{"formula": "KSnAs", "case": "(10-10)-oriented slab, approximately 7 Å thick, with Bi on the outermost As sites", "xc": "r²SCAN", "remark": "doubtful", "average DOS within approximately ±0.2 eV of the Fermi level [states/eV per atom]": 0.500}
{"formula": "monoclinic ScNb3Re2", "sg": "Cm", "xc": "GGA-PBE", "average DOS within approximately ±0.4 eV of the Fermi level [states/eV per atom]": 0.576}
{"formula": "orthorhombic ordered W0.5Mo0.5(001) surface", "sg": "Imma", "case": "t_film = 4.4 Å", "xc": "MACE-MPA-0 (machine-learned potential)", "surface energy γ [J/m²]": 2.8}
{"formula": "ZrTa4C5", "sg": "Immm", "case": "(010) surface, 6.8 Å film", "xc": "GGA-PBE", "electron work function [eV]": 3.4, "experimental value": "Ta0.8Zr0.2C (alloy): work function = 4.01 eV (polycrystal, 1800 K, effective work function for A = 120 A/cm2/K2, vacuum hot-pressed, thermionic emission)"}